Simulation summary

WPt3 (No. 139), -2.25% biaxial strain in the (001) plane
functional: PET-OMat-S (machine-learned potential)
remark: without LO-TO splitting
highest phonon wavenumber at q = 0 (without LO–TO splitting): 194 cm-1